hybrid DFT (HSE06) run on zinc-blende InP in F-43m, Sb on In's site, net spin 0 μB at charge +2 and 1 μB at charge +1 (remark: such energies were too low in their lab check) finished: vertical emission energy for recombination of a conduction band electron with the defect in charge state +2 = 0.22 eV, vertical photoionization energy for electron emission from charge state +1 = 0.76 eV, vertical emission energy for recombination of a valence band hole with the defect in charge state +1 = 0.59 eV, vertical photoionization energy for hole emission from charge state +2 = 1.13 eV
DD-r2SCAN run on monoclinic ZrO₂ in No. 14, zirconium self-interstitial (Zrᵢ), net spin moment: 1 μB for charge +3, 0 μB for charge +2 (remark: such values missed their lab check) finished: vertical emission energy for recombination of a conduction band electron with the defect in charge state +3 = 1.13 eV, vertical photoionization energy for electron emission from charge state +2 = 2.69 eV